DFT results

rev-vdW-DF2 predicts that an ordered monolayer of the amine C18H39N (R-NH2 → RNH2*, R = octadecyl) on pristine (0001) facet of Co (4.76 molecules/nm², 1 per cell) has a gauche defect count of the molecular tails of 0 per cell, an average number of bonds formed with the substrate of 1 per molecule and a N(molecule)–Co(surface) bond length of 2.13 Å.
rev-vdW-DF2 gives an ordered monolayer of the phosphonic acid C10H6F17O3P (R-PO(OH)2 → RPO3H* + H*, R = 1H,1H,2H,2H-perfluorodecyl, H* on a surface anion) on pristine anatase TiO₂(101) (2.58 molecules/nm², 1 per cell) a gauche defect count of the molecular tails of 0 per cell, an average number of bonds formed with the substrate of 2 per molecule and a mean bonding distance between oxygen in the molecule and titanium in the surface of 2.04 Å.
rev-vdW-DF2 gives an ordered monolayer of the phosphonic acid C11H26NO3P (R-PO(OH)2 → RPO3H* + H*, R = 11-aminoundecyl, H* on a surface anion) on unmodified HfO₂(1̄11) in the monoclinic phase (2.29 molecules/nm², 1 per cell) (remark: protons moved, so the layer isn't quite the equation's product) a gauche defect count of the molecular tails of 0 per cell, an average number of bonds formed with the substrate of 3 per molecule and a mean bonding distance between oxygen in the molecule and hafnium in the surface of 2.17 Å.
rev-vdW-DF2 gives an ordered monolayer of the carboxylic acid C9H18O2 (R-COOH → RCOO* + ½ H2, R = octyl) on pristine TiN(100) (3.74 molecules/nm², 1 per cell) a gauche defect count of the molecular tails of 0 per cell, an average number of bonds formed with the substrate of 2 per molecule and a mean bonding distance between oxygen in the molecule and titanium in the surface of 2.08 Å.
rev-vdW-DF2 predicts that an ordered monolayer of the carboxylic acid C12H24O2 (R-COOH → RCOO* + ½ H2, R = undecyl) on bare Mo(110) (3.58 molecules per nm², 1 per cell) (remark: a carboxylate has bent over, and binds through its carbon too) has a gauche defect count of the molecular tails of 0 per cell, an average number of bonds formed with the substrate of 6 per molecule, a mean bonding distance between oxygen in the molecule and molybdenum in the surface of 2.17 Å and a mean bonding distance between carbon in the molecule and molybdenum in the surface of 2.40 Å.
rev-vdW-DF2 gives an ordered monolayer of the sulfonic acid C10H5F17O3S (R-SO3H → RSO3* + ½ H2, R = 1H,1H,2H,2H-perfluorodecyl) on pristine (110) facet of W (2.83 molecules/nm², 1 per cell) a gauche defect count of the molecular tails of 0 per cell, an average number of bonds formed with the substrate of 3 per molecule and a mean bonding distance between oxygen in the molecule and tungsten in the surface of 2.26 Å.
rev-vdW-DF2 predicts that an ordered monolayer of the thiol C8H18S (R-SH → RS* + ½ H2, R = octyl) on bare Au(111) (5.49 molecules per nm², 2 per cell) (remark: without the metal adatoms that real thiolates bind; without the herringbone reconstruction) has a gauche defect count of the molecular tails of 0 per cell, an average number of bonds formed with the substrate of 2 per molecule and a mean bonding distance between sulfur in the molecule and gold in the surface of 2.52 Å.
rev-vdW-DF2 predicts that an ordered monolayer of the phosphonic acid C12H27O3P (R-PO(OH)2 → RPO3H* + ½ H2, R = dodecyl) on bare Ta(110) (4.35 molecules per nm², 1 per cell) has a gauche defect count of the molecular tails of 0 per cell, an average number of bonds formed with the substrate of 2 per molecule and a mean bonding distance between oxygen in the molecule and tantalum in the surface of 2.13 Å.